r²SCAN run on tetragonal WV₂O₆ in P4₂/mnm, nitrogen incorporated on the oxygen sublattice (site 2 of 2), 8.33% N doping finished: cell length a = 4.633 angstrom, lattice parameter c = 8.854 angstrom, ⟨d⟩ from the doped site to its 3 NNs = 1.943 angstrom, ΔV/V (per-atom volumes) = 0.382 %
HSE06 run on monoclinic MgHfTi₂O₇ in C2, neutral titanium self-interstitial, 33 atoms/cell (remark: doubtful: two programs disagree under PBEsol) finished: calculated widest DOS gap near the Fermi level EF = 2.791 eV, net spin magnetization integrated over the cell = 4 μ_B
r²SCAN run on CuAl2AsSe2 in I-4m2, Bi substituting for Se, 1 in 10 finished: net spin magnetization integrated over the cell = 1 μ_B, highest spin magnetic moment among all atomic sites = 0.187 μ_B
HSE06 run on Ba2AgGa3 in Fmmm, Rb substituting for Ba (next to 2 Ag and 10 Ga), 1 in 8 finished: DOS near EF (about ±0.4 eV) = 0.550 states/eV per atom
AM05 run on monoclinic ordered PbS₀.₄Se₀.₄Te₀.₂ in Cm, neutral sulfur on the selenium site (site 2 of 2), 30-atom simulation cell, with respect to the elemental phases (remark: doubtful: it includes the strain energy of another functional's geometry) finished: defect formation enthalpy ΔHf = 0.2 eV
MACE-MPA-0 (machine-learned potential) run on Fe4Co3NiPt4 in Imm2 finished: aggregate shear-wave velocity VS = 2.727 km s⁻¹, elastic Debye temperature θD = 384.9 K
PBEsol run on cubic Ir₇Co in Fm-3m, aluminum incorporated on the cobalt sublattice, substituted fraction x = 1/4 finished: substitution energy = -2.1 eV
PBEsol run on rhombohedral CsGdS₂ in R-3m, neutral gadolinium vacancy, 28-atom simulation cell, with respect to the elemental phases finished: defect formation enthalpy ΔHf = 9.7 eV
PBEsol run on Hg2CuTi-type Mn₂CoGe, magnesium incorporated on the manganese sublattice (next to 4 Ge and 4 Mn), 6.25% Mg doping (remark: doubtful) finished: cell length a = 5.684 angstrom, ⟨d⟩ from the doped site to its 8 NNs = 2.539 angstrom, ΔV/V (per-atom volumes) = 1.964 %
LDA run on monoclinic ordered Sn₀.₆Ge₀.₄ in C2, arsenic incorporated on the tin sublattice (site 1 of 6), substituted fraction x = 1/18 finished: DOS near EF (about ±0.4 eV) = 0.157 states/eV per atom
r²SCAN run on monoclinic Ba₂OsHO₆ in Cm, potassium incorporated on the barium sublattice, substituted fraction x = 1/10 (remark: not the ground state) finished: net spin magnetization integrated over the cell = 4 μ_B, highest spin magnetic moment among all atomic sites = 0.414 μ_B
r2SCAN+D3(BJ) run on Hf3TaSe8 in P-3m1, neutral Se vacancy (site 3 of 4), 36-atom cell, from the pure elements finished: defect formation enthalpy ΔHf = 4.1 eV
r2SCAN+rVV10 run on MoCoGe in Pnma, (001) surface, 6.9 Å film finished: surface energy γ = 2.7 J/m2
HSE06 run on orthorhombic InAl₂As₃ in Cmc2₁ finished: calculated widest DOS gap near the Fermi level EF = 2.015 eV, calculated HOMO-LUMO gap = 2.015 eV
PBEsol+DMFT run on tetragonal TaFeGa₅ in P4/mmm finished: largest paramagnetic-state d-shell local moment at long times = 0.234 μ_B, largest instantaneous d-shell magnetic moment = 1.675 μ_B, quasiparticle mass enhancement = 1.164
LDA run on Ga5AlN2As4 in Cm, S substituting for N (site 1 of 2), 1 in 6 finished: DOS near EF (about ±0.4 eV) = 0.112 states/eV per atom
r2SCAN+rVV10 run on In4Ga3AlP8 in Cm, neutral Ga vacancy (site 1 of 2), 32-atom cell, from the pure elements (remark: doubtful) finished: defect formation enthalpy ΔHf = 4.5 eV
PBEsol run on tetragonal ordered Sr₄As₀.₅P₂.₅ in I-4, neutral hydrogen interstitial defect, 28 atoms/cell finished: DOS near EF (about ±0.4 eV) = 0.721 states/eV per atom
HSE06 run on monoclinic ordered Cd₀.₈Hg₀.₂S₀.₆Te₀.₄(010) in Cm, 8.6 Å thick finished: electron affinity (EA) = 3.9 eV
PBEsol run on monoclinic ordered Hg₀.₄Mg₀.₆S₀.₂Te₀.₆Se₀.₂ in Pm finished: volume = 30 Å^3/atom
vdW-DF-C09 run on orthorhombic manganese aluminum germanide (MnAlGe) in Pnma, (100) surface plane, 6.2 Å thick (remark: doubtful: a missing or small moment may come from starting with too little spin, or none) finished: work function φ = 4.1 eV
HSE06 run on Hf2S in P63/mmc, Co substituting for Hf, 1 in 16 finished: DOS near EF (about ±0.4 eV) = 0.199 states/eV per atom, spin polarization near the Fermi level = -4.61 %, net spin magnetization integrated over the cell = 2.235 μ_B, highest spin magnetic moment among all atomic sites = 2.290 μ_B
MACE-MPA-0+D3(BJ) (machine-learned potential) run on Pb3Hf2SnO9 in P3m1, S substituting for O (site 2 of 3), 1 in 18 finished: substitution energy = 3.0 eV
r²SCAN run on NaNpCO5 in Pmn21, neutral O vacancy (site 1 of 4), 32-atom cell finished: net spin magnetization integrated over the cell = 8 μ_B, highest spin magnetic moment among all atomic sites = 2.160 μ_B
PBEsol run on RhCoNiAl3 in P3m1 finished: cell length a = 4.092 angstrom, lattice parameter c = 5.027 angstrom
PBEsol+D3(BJ) run on monoclinic Mg₂Si₃O₈(110) in C2/m, 14.2 Å thick finished: VBM depth below vacuum = 7.3 eV
SOGGA run on LaAu9Zn3 in P-1, neutral Zn vacancy (6-fold site), 26-atom cell finished: DOS near EF (about ±0.4 eV) = 0.343 states/eV per atom
MACE-MPA-0 (machine-learned potential) run on CaNiRuGe2 in I-4m2 finished: volume = 18 Å^3/atom
rVV10 run on monoclinic HfSSe in C2/m, sheet, 1-layer-thick film finished: electron effective mass = 0.34 m_e
PBEsol run on triclinic BaVSn₂F₈(010) in P-1, 16.5 Å thick finished: VBM depth below vacuum = 2.7 eV
HSE06 run on monoclinic ordered ScPtGa₁.₅Al₀.₅(010) in Cm, 8.4 Å thick (remark: doubtful: it includes the strain energy of another functional's geometry) finished: surface energy γ = 1.7 J/m2
r²SCAN run on rhombohedral iridium trifluoride (IrF₃) in R-3c finished: calculated bandgap energy = 1.7 eV